First-principles data

Calculations on the reaction of [Ti(OH)4(H2O)2] with HF in water to give [TiF(OH)3(H2O)2] and H2O with ωB97M-V/SMD//B3LYP-D4 with 12 explicit outer waters plus a DLPNO-CCSD(T) correction found without them (remark: not checked against measurements, and ωB97M-V/SMD's mean absolute error on binding constants is 1.8 log units) yield a log10(K_eq) at T = 25 °C of 7.3.

Calculations on an In atom (bonded to 7 O; 3.87 Å from the defect) at an O vacancy holding one H (charge -1; as H on metal; the missing O was bonded to 2 In and 1 Zn; nearest metals In at 2.0 Å, In at 2.1 Å, Zn at 2.4 Å, Ga at 2.8 Å and Ga at 2.9 Å) in amorphous InGaZnO4 (a-InGaZnO4) with r2SCAN meta-GGA (remark: not checked against measurements; a learned potential made the glass; metals trap two of the electrons, and in HSE06 such forms are almost never as stable as charge +1; without the cell's charged background, about 0.2 eV higher per unit of positive charge; with the core hole its sign may differ) yield an initial-state contribution to the In 1s binding energy shift from the average over In atoms in the defect-free film of 0.04 eV and an In 1s binding energy shift in the initial-state approximation, relative to the same atom without the defect of 0.02 eV.

Calculations on the gas-phase reaction CH3CH2OH + cyclo[NHSiH2NHSiH2] → CH3CH2OSiH2NHSiH2NH2 (second reactant: a molecular model of a silazane ring of two Si; surface modeled: silicon nitride) with r2SCAN-D4//ωB97X-D3(BJ) (remark: not checked against measurements; a structure keeps a stray imaginary mode) yield an enthalpy of reaction at 298 K of -142.1 kJ/mol.

With transition-state theory on r2SCAN+rVV10, we obtain for the reaction Ru(EtCp)2 → Ru(EtCp)* + EtCp* (Ru(EtCp)2 = bis(ethylcyclopentadienyl)ruthenium) at a full inhibitor layer of bis(dimethylamino)dimethylsilane (bound by SiMe2(NMe2)2 → SiC4H12N* + C2H6N*; 1.3 per nm²) on bare W(110) (1.48 nm² cell, gas at 10 Pa) (remark: not checked against measurements; from a constrained structure, not a true saddle; the inhibitors move aside, over an unknown barrier; with estimated vibrations) a log10(ν / s⁻¹) of the reaction out of the adsorbed state at 250 °C of 12.6 and a log10 of the rate constant from the adsorbed state in s⁻¹ at 250 °C of -9.9.

Calculations on one Kr atom in standard-density a-SiO2 network prepared by the bond-switch technique (at one supercell's bottleneck, ringed by 7 Si and 7 O atoms and centred 2.3 Å from the nearest atom of the empty host, with a closest Kr–O contact of 2.68 Å) with r2SCAN+rVV10 (remark: this method missed its lab check on average over such films; the glass is a bond-switching model) yield a permeation energy barrier ΔE_perm (top of the easiest pathway through the glass, with the free gas as zero) of 1.49 eV, a migration barrier from the lowest-energy site to the highest saddle point on the most favorable path through the glass of 1.62 eV and a ZPE correction to the activation energy of permeation of 0.02 eV.

With PBEsol + Boltzmann transport with a constant mean free path, we obtain for Nb3PbS6 (P63/mcm, #193) (r2SCAN-relaxed structure) (remark: the same calculation in r2SCAN missed its lab check; so anisotropic that a polycrystal's value can lie far from the mean) a n_H(295 K) from the magnitude of the mean Hall coefficient of 0.558 ×10²² cm⁻³ and a Hall mobility per nm of mean free path at 295 K of 2.91 cm²/(V s).

Calculations on an In atom (bonded to 5 O at 2.06 to 2.23 Å) in amorphous In2O3 (a-In2O3) (defect-free quenched configuration #1) with r2SCAN meta-GGA (remark: such values missed their lab check, which had only other elements; a learned potential made the glass) yield a ¹¹⁵In quadrupolar coupling constant C_Q of 198 MHz and an EFG tensor asymmetry of 0.71.

Calculations on the etch step (*Si)Si(OH)3 → *Si(OH) + Si(OH)2(g) (Si(OH)2 leaving) on H-terminated Si(111) (one H per surface Si atom) (simulation cell of 1.15 nm²) with rev-vdW-DF2//r2SCAN+rVV10 (remark: r2SCAN+rVV10 missed its lab check on barriers; a lower path may exist; the products lie above the transition state; the saddle covers only part of the step) yield an activation barrier of 1.71 eV and an effective barrier (largest energy rise from an earlier to a later state along the pathway, including desorption) of 1.98 eV.

Calculations on an As dangling bond (backed by two Ga and one As) near the interface of Al2O3 on As-terminated GaAs(001) (1.6 Å into the GaAs from interface 2, the lower As-terminated (001) face of GaAs against Al2O3, total charge 0, reaction: As-H → bare As + H in a nearby bond) with HSE06 hybrid DFT (remark: one path at one site in one model; the bonds that change differ from those named; not checked against measurements) yield an energy difference between final and initial states, E_f − E_i of -0.46 eV.

With a mean-field microkinetic model on rev-vdW-DF2 (worse than guessing on published processes), we obtain for thermal ALD of IrSi on Si-terminated IrSi(011) (axes b < a < c) from Ir(acac)(CO)2, then SiH2Cl2 (doses: 10 Pa for 2 s then 100 Pa for 10 s, with 5 s purges, acac: acetylacetonate) (remark: this model missed its lab check; growth from the precursor alone may be false; the precursor already loosens a ligand as it lands; the model has no sink for the precursor's carbon, so any that stays limits growth; some by-products' volatility is assumed; saturation is unsure, as dense layers rebuild the surface; no growth of IrSi, with solid SiO2 favoured; that may be false, as this functional puts deposition too far uphill) a net Ir atom uptake per ALD cycle at 100 °C of 0.00 atoms/nm² and a net Si atom uptake per ALD cycle at 100 °C of 0.00 atoms/nm².

With r2SCAN+rVV10, we obtain for Mn-doped polar orthorhombic HfO2 (Pca2₁) with Mn on 9.38% of cation sites and charge-compensating vacancies on 4.69% of O sites (no applied stress, one SQS realization with cell contents Hf29Mn3O61) (remark: not checked against measurements; the polar phase is strongly distorted; uncertain, as one strain is very soft) an arithmetic mean of the Voigt and Reuss bulk moduli of 199 GPa and a shear modulus G (VRH) of 84 GPa.

With r2SCAN+rVV10 on rev-vdW-DF2 geometries, we obtain for an ordered monolayer of the aminosilane C10H17NSi (O-H* + R-SiMe2(NMe2) → O-SiMe2R* + HNMe2, R = phenyl) on hydroxylated α-Al2O3(0001), with 15.3 bridging OH per nm² (2.56 molecules per nm², 2 per cell) (remark: this kind of calculation missed its lab check; such changes were mostly too negative) a WF shift vs. uncoated substrate (flat-band vacuum-level step) of 0.25 eV.

Calculations on Gd in place of Hf at the 180° domain wall on (110) in polar orthorhombic (Pca21) Hf0.5Zr0.5O2 (with the tetragonal pattern reversed and the polar layers in register, cations ordered in planes that alternate along c, charge -1, defect at (0.5, 0.5, 0) of the non-polar parent's cell, one defect per 74 Å² of wall, wall moving with oxygen crossing the cation plane) with PBEsol on r2SCAN+rVV10 geometries (remark: not checked against measurements; depends on the cell's width; uncorrected for its images' field, which can attract the wall) yield a migration barrier for the domain-wall step through the defect, easier direction of 0.182 eV, a harder-direction activation barrier for a domain-wall step across the defect of 0.400 eV, a ΔE_barrier for the DW to pass the defect, overall, easier direction of 0.406 eV and an overall activation energy for the domain wall to cross the defect, harder direction of 0.444 eV.

Calculations on adsorbed Ni(PF3) on Al/Ni-terminated NiAl(110) with rev-vdW-DF2 yield a shortest Ni-Ni bond length at the adsorbate/surface interface of 2.30 Å, a nearest surface Al distance from adsorbate Ni of 2.50 Å, a d(Ni–P) in the adsorbate of 2.06 Å and a longest F–P bond in the adsorbed species of 1.59 Å.

With r2SCAN+rVV10, we obtain for a surface O atom (bonded to 2 H and Hf; donating 2 H bonds to O; 1.2 Å below the adsorbate-free surface's top heavy atom) beside reacted CF3COOH (split into C2F3O2 (on Hf) and H (on O)) on amorphous HfO2 surface at a coverage of 6.7 OH per nm² (at a coverage of 0.84/nm²) (remark: one small patch, and a learned potential made the glass; other products may be lower) a d_min(O–H) of 0.97 Å, a longest O-H bond distance of 1.02 Å, a d(O–Hf) of 2.17 Å and a min. donated HB length (H···O) of 1.57 Å.

Calculations on one Al atom on free-standing monolayer GaS with one S vacancy in the upper face with r2SCAN+rVV10 (remark: this method missed its lab check; a lower state that displaces an atom of the sheet isn't counted) yield an adsorption energy at the most stable site, relative to the isolated atom (positive = bound) of 2.30 eV, an energy of the Al atom at its global minimum site, bulk Al as reference of 1.43 eV and a most favourable site energy, adatom on the perfect sheet taken as zero of -1.50 eV.